DFT results

Calculations on O interstitial near the amorphous HfO₂/amorphous Al₂O₃ interface (d = 4.9 Å from interface 1 into a-Al₂O₃, first shell: 2 Al / 1 O (charge 0), 3 Al (charge -2)) with HSE06 (remark: one site in one model; shallow levels aren't counted; the defect moves or rebonds away from this site; its depth differs with its charge) yield an equilibrium trap charge state with EF at Ev of a-HfO₂ of 0.00 e and an equilibrium charge state at EF = EC in a-HfO₂ of -2 e.
With rev-vdW-DF2//r2SCAN+rVV10, we obtain for the reaction Zr(NMe2)4 → Zr(NMe2)3* + NMe2* (dissociative adsorption) on clean wurtzite ZnO(10-10) surface (1.34 nm² simulation cell) (remark: r2SCAN+rVV10 missed its lab check on barriers; a higher saddle may lie on the way; crowded by its periodic images; the saddle covers only a later part of the step) an activation energy with respect to the adsorbed reactant of 0.16 eV and a transition state energy with respect to the isolated reactants of -3.32 eV.
With LAK on r2SCAN geometries, we obtain for a Ga atom (bonded to 4 O at 1.81 to 1.86 Å) in non-crystalline In–Ga–Zn oxide with [In]:[Ga]:[Zn] = 2:3:1 (defect-free, melt-quenched sample 6) (remark: such values missed their lab check; a learned potential made the glass) a nuclear quadrupole coupling constant C_Q of ⁷¹Ga of -11.1 MHz.
Calculations on a Zr atom (in C9H17N2Zr; bonded to 2 N and 5 C, and to 2 N of the surface) of the adsorbed product of the step N-H* + ZrCp(NMe2)3 → N-Zr(C5H5)(NMe2)2* + HNMe2 on AlN(10-10) fully covered with Al-NH₂ and N-H groups (one NH₂ per top Al, one H per top N) (areal coverage of 1.08 per square nanometer) with r2SCAN ΔSCF on r2SCAN+rVV10 geometries (remark: its lab check passed, but had no case like this; its calibration, in a metal, may not carry over; the product may have lower forms; less sure for a transition metal in a compound) yield a Zr 3d5/2 BE (vs. E_vac of the adsorbate-free surface, one-point calibration to experiment) of 184.40 eV.
With r2SCAN+rVV10, we obtain for the reaction NH3(g) + C2H5* → NH2* + C2H6(g) (exchange with a surface group; the molecule's H atom bonds to the surface group's C atom, and the rest of the molecule stays on the surface) at a surface Ga atom on otherwise hydrogen-covered GaN(0001) surface (75% H coverage of the top-layer atoms, H bonded to a neighbouring Ga, lateral cell area 1.05 nm²) (remark: not checked against measurements) a product-complex energy relative to the separated reactants (products adsorbed, not yet desorbed) of -0.72 eV and an energy of desorption of the gaseous product of 0.06 eV.
Calculations on the reaction CH3CH2C(O)CHCCCH* + O* → CH2CH2C(O)CHCCCH* + OH* on Ir(100) with harmonic transition-state theory on r2SCAN+rVV10//rev-vdW-DF2 (remark: the same calculation in rev-vdW-DF2 missed its lab check on barriers; a lower path, on which other bonds change too, may exist) yield a base-10 logarithm of the per-site forward rate constant in s⁻¹ at 200 °C and unit coverages of 0.0, a base-10 logarithm of the per-site forward rate constant in s⁻¹ at 300 °C and unit coverages of 2.2, a base-10 logarithm of the per-site forward rate constant in s⁻¹ at 400 °C and unit coverages of 3.7 and a common logarithm of the rate constant of the back reaction in s⁻¹ per site, at 300 °C and unit coverages of -1.9.
With r²SCAN, we obtain for substitutional fluorine on the carbon site next to substitutional germanium on the silicon site in 4H-silicon carbide (4H polytype, charge -1, C1 symmetry, atom: the defect's F, with 1 Si as neighbours) a maximum eigenvalue of the atom's 3×3 on-site Hessian block (all other atoms frozen) of 24.4 eV/Å², an intermediate principal value of the onsite force-constant tensor Φii (all other atoms clamped) of 7.23 eV/Å² and an on-site IFC (softest axis, other atoms fixed) of 2.48 eV/Å².
With r2SCAN+rVV10//rev-vdW-DF2, we obtain for Al(CH₃)₂Cl* dissociation to Al(CH₃)Cl* and CH₃* on Al–Co-terminated CoAl(110) with an adlayer of 14.3 Al atoms nm⁻² (periodic surface cell of 0.91 square nanometres) (remark: the same calculation in rev-vdW-DF2 missed its lab check on clean surfaces' barriers; it may split as it lands; the slab's lower magnetic state isn't used) a barrier height from the adsorbed reactant to the transition state of 0.14 eV.
With r2SCAN+rVV10, we obtain for a 5-atom Sb nanocluster on the Si(100)-(2×1) surface whose dimer atoms are each terminated by one H (lowest-energy structure found, unreacted with the surface) (remark: this method missed its lab check) a cohesive energy per atom of the adsorbed cluster, including its bonding to the surface, vs. free atoms (positive = bound) of 2.24 eV.
With RPBE, we obtain for a single Cr adatom at a triangular-microfacet step edge (B step) on the (111) face of Au a total-energy difference, adatom at the base of the step minus adatom on the terrace of -0.546 eV.
With DD-PBE0 on HSE06 geometries, we obtain for substitutional zirconium on the yttrium site next to substitutional zirconium on the yttrium site in bixbyite yttrium oxide (charge -1, spin 1/2, on the Y site with 6 O at a mean 2.28 Å and the Y site with 6 O at a mean 2.28 Å, about C1 symmetry, nucleus: Zr with 6 O at 2.16 to 2.26 Å, part of the defect and with the most spin) (remark: hardly checked against measurements for such a metal; much of the isotropic part may be the PAW potential's error; the isotropic part is numerically unsure by about 3 MHz; the orbital term is left out, and may be large; the isotropic part lacks core polarization) a ⁹¹Zr isotropic hyperfine coupling constant of -60.8 MHz.
With PBEsol on HSE06 geometries, we obtain for substitutional fluorine on the oxygen site next to substitutional titanium on the hafnium site in HfZrO₄ (HZO) (Pc) (polar orthorhombic phase, Hf and Zr in alternate (001) planes, charge 0, spin 1/2, on the O site with 2 Hf and 1 Zr at a mean 2.11 Å, about C1 symmetry, nucleus: Ti with 6 O at 2.02 to 2.43 Å and 1 F at 2.15 Å, part of the defect and with the most spin) (remark: not checked against measurements) a ⁴⁷Ti QCC of 40.8 MHz.